DFT results

| formula | space group | case | method | remark | result |
|---|---|---|---|---|---|
| clean Ir(111) vs. amorphous SiO2 with 4.1 OH/nm² | - | initial uptake of RuO4 with no inhibitor, precursor at 10 Pa | transition-state theory on optB88-vdW//r2SCAN+rVV10 (no better than guessing on published processes) | r2SCAN+rVV10 missed its lab check on sticking probabilities; first steps on ideal surfaces, not a film's selectivity; one patch of a glass that a learned potential made; the limits are for a further step that takes 1 s or no time; the slab has a lower form; this approach missed its lab check on selectivity; uptake on Ir(111) may be too high | lower estimate of log10 of the relative uptake rate, Ir(111) vs. SiO2, at T = 150 °C 10.1; lower estimate of log10 of the relative uptake rate, Ir(111) vs. SiO2, at T = 250 °C 9.0; lower estimate of log10 of the relative uptake rate, Ir(111) vs. SiO2, at T = 350 °C 8.2; upper limit of the log10 uptake-rate ratio Ir(111)/SiO2 at 150 °C 22.2; upper limit of the log10 uptake-rate ratio Ir(111)/SiO2 at 250 °C 21.1; upper limit of the log10 uptake-rate ratio Ir(111)/SiO2 at 350 °C 20.3 |
| reaction SiCH3* + H* → CH4* + Si* on Si-terminated MnP-type RhSi(011) (axes b < a < c) | - | - | optB88-vdW//rev-vdW-DF2 | the same calculation in rev-vdW-DF2 missed its lab check | Ea relative to separately adsorbed reactants 1.82 eV |
| H/t-WSi2(112) adlayer system with atomic H on the Si termination | - | 1.24 nm² cell | optB88-vdW//rev-vdW-DF2 | not checked against measurements | mean formation energy per adsorbate at 16.9 per nm², against H2(g) -0.17 eV |
| VSi2 | P6222 | free-standing 0.63 nm thick (0001) film, 3 atomic layers, 300 K, current along [11-20] | DFT (r2SCAN) | not checked against measurements; magnetic here, unlike the bulk, perhaps spuriously | width-normalized ballistic conductance at ΔEF = -0.2 eV 1.22 G₀/nm; width-normalized ballistic conductance at ΔEF = -0.1 eV 1.46 G₀/nm; width-normalized ballistic conductance at ΔEF = +0.1 eV 2.28 G₀/nm; width-normalized ballistic conductance at ΔEF = +0.2 eV 3.27 G₀/nm |
| the gas-phase reaction HfCp2Cl2 + SiH(OSiH3)3 → Hf(Si(OSiH3)3)Cp2Cl + HCl | - | second reactant: a molecular model of a hydride; surface modeled: silica | ωB97M-V//ωB97X-D3(BJ) | - | Eckart-barrier tunneling enhancement factor at the highest saddle point at 100 °C 1.3; Eckart-barrier tunneling enhancement factor at the highest saddle point at 200 °C 1.2; Eckart-barrier tunneling enhancement factor at the highest saddle point at 300 °C 1.1; Eckart-barrier tunneling enhancement factor at the highest saddle point at 400 °C 1.1 |
| Ti adatom on free-standing monolayer SnO | - | - | hybrid DFT (HSE06) | the defect holds the carrier little better than the perfect sheet does; the electrons may not be bound; the same atoms are lower as another defect; an unsure charge correction; such values missed their lab check | (2−/0) transition level above the valence band 4.23 eV; (2−/0) transition level below the conduction band -0.24 eV; vacuum-aligned ε(0/-2) -1.87 eV |
| third transition state in the aqueous cleavage of the Si-Sb bond of SiH2(OH)-SbH2 (a cluster model of antimony-doped silicon) by HF | - | 3 further explicit waters, etchant at 1 mol/L, associative path; at this point: H transfer | ωB97M-V/SMD//B3LYP-D4 | - | IAO net charge q(Si) of the central atom 1.45 e; IAO atomic charge on the departing Sb atom -0.31 e |
| Cu(100)-supported Ta6 cluster | - | - | r2SCAN+rVV10 | this method missed its lab check; reactions weren't searched for, so a lower one may exist | energy of the surface-bond-breaking configuration relative to the lowest-energy intact configuration -0.49 eV |